Computed values

Q: What does HSE06 give for Ir on Si's site in α-quartz SiO2 (P3221) (charge 0, spin 3/2, about C1 symmetry, nucleus: O with 1 Si at 1.62 Å and 1 Ir at 1.86 Å, 1.86 Å from the atom with the most spin, mean of 2 alike)?
A: The p contribution to the site's PAW-sphere spin magnetisation is 0.177 electrons.